Simulation summary

Sc₄FeGa₃ (space group P4/mmm) by hybrid DFT (HSE06) (remark: doubtful: it includes the strain energy of another functional's geometry) => formation energy -0.5 eV/atom
Ga₄NP₂As (space group Cm) by DFT (r2SCAN) => formation energy -0.4 eV/atom
Rh₅Co₈Ni₃ (space group P3m1) by DFT (PBEsol) => formation energy 0.1 eV/atom
NbPt3 (space group I4/mmm) by AM05 => formation energy -0.7 eV/atom
Sc4ZrNi5 (space group P4/mmm) by DFT (r2SCAN) => formation energy -0.5 eV/atom
SrPtAs (space group P6̄m2) by MACE-MPA-0 (machine-learned potential) => formation energy -1.0 eV/atom
gadolinium indate (GdInO₃) (space group P6₃cm) by DFT (PBEsol) => formation energy -2.6 eV/atom
CaMgIn (space group Pnma) by DFT (PBEsol) => formation energy -0.4 eV/atom
gamma2-Mn₅Al₈ by DFT-LDA (remark: doubtful: it includes the strain energy of another functional's geometry) => formation energy -0.1 eV/atom [experiment: formation enthalpy -40.8 kcal/mol (298 K)]
cobalt phosphosulphide (CoPS) (space group Pca2₁) by DFT (r2SCAN) => formation energy -0.6 eV/atom
IrAsTe (space group P213) by hybrid DFT (HSE06) => formation energy -0.7 eV/atom
CaCu₃SiGe₃O₁₂ (space group R3̄) by r²SCAN+rVV10 => formation energy -1.9 eV/atom
SrGa₄O₇ (space group C2/c) by MACE-MPA-0+D3(BJ) (machine-learned potential) => formation energy -2.3 eV/atom
TaAg8 (space group I4/mmm) by DFT (PBEsol) => formation energy 0.2 eV/atom
Ti3MoNi2 (space group P4/mmm) by PET-OMat-S (machine-learned potential) => formation energy -0.3 eV/atom
Ag₂Sb₂Se₅S (space group Cm) by DFT (r2SCAN) => formation energy -0.1 eV/atom
Ga₃SiCN₃ (space group Pm) by RPA@r²SCAN => formation energy -0.6 eV/atom
Cs2KRbTe4Se2 (space group Cm) by DFT (r2SCAN) => formation energy -0.9 eV/atom
HgZn₃STe₃ (space group P3m1) by r²SCAN+D3(BJ)+SOC (remark: doubtful: it includes the strain energy of another functional's geometry) => formation energy -0.5 eV/atom
Ag₂CdSiS₂Se₂ (space group Fmm2) by PET-OMAD-S (machine-learned potential) => formation energy -0.4 eV/atom
Hf₆CuTe₂ (space group P6̄2m) by r²SCAN+D3(BJ)-ATM => formation energy -0.4 eV/atom
lutetium aluminum garnet (Lu₃Al₅O₁₂) (space group Ia3̄d) by SevenNet-l3i5 (machine-learned potential) => formation energy -3.3 eV/atom
Pt₂FeNi₂Si₂ (space group C2/m) by AM05 (remark: doubtful: it includes the strain energy of another functional's geometry) => formation energy -0.5 eV/atom
ZnWN₂ (space group P6₃mc) by DFT (PBEsol) => formation energy -0.5 eV/atom